r²SCAN on HSE06 geometries run on monoclinic HfO2 (space group #14), aluminum dopant on a hafnium site paired with a sulfur dopant on an oxygen site, charge 0, spin 1/2, on the O site with 3 Hf at a mean 2.08 Å, about C1 symmetry, nucleus: Hf with 7 O at 2.04 to 2.27 Å, 3.53 Å from the atom with the most spin (remark: this charge is never the stable one; the isotropic part lacks core polarization) finished: Hf-177 isotropic HFCC = -9.47 MHz, axial part (A∥ − A_iso)/2 of the ¹⁷⁷Hf hyperfine tensor = 0.42 MHz